Computed values

Q: What does DFT (r2SCAN) give for Al9Pt3Y in R32, no. 155?
A: The bulk elastic modulus is 128 GPa.